Calculated properties

## Mg₃S₂Se₂Te₂Zn₃ in C2, No. 5
optB88-vdW results
remark: doubtful: it includes the strain energy of another functional's geometry
mixing energy relative to Mg₃SSeTe and Zn₃SSeTe in the Imm2 structure: -16.21 meV/atom